Simulation summary

* bare Ru(0001), reaction [CH3S]* + HfCl4 → Cl* + [CH3S]HfCl3 at a full inhibitor layer of methanethiol (bound by MeSH → CH3S* + ½ H2; 6.3 per nm²), 1.57 nm² cell: rev-vdW-DF2//r²SCAN+rVV10 (remark: not checked against measurements; the separated products may be too high) reaction energy (from the separated reactants to the separated products) 1.23 eV
* Br atom transfer from adsorbed SiBr₂I₂ to the Si-terminated NbSi₂(10-12) surface, leaving SiBrI₂*: r²SCAN+rVV10//rev-vdW-DF2 (remark: not checked against measurements) reaction energy (each species adsorbed separately) -1.56 eV
* Al(N(CH₃)₂)(Me-amd)_ad → Al(Me-amd)_ad + N(CH₃)₂_ad on a CoAl(110) slab with a mixed Al/Co top layer, Me-amd: N,N'-dimethylacetamidinate: r²SCAN+rVV10//rev-vdW-DF2 (remark: this method puts whole depositions too far uphill; the slab's lower magnetic state isn't used) reaction energy (each species adsorbed separately) 0.07 eV
* AlHF₂(ads) → AlHF(ads) + F(ads) on IrAl(110) with mixed Al/Ir termination: RPBE//rev-vdW-DF2 (remark: this method puts whole depositions too far uphill; a bond is so stretched that an adsorbate may be little more than its pieces) reaction energy (each species adsorbed separately) 0.90 eV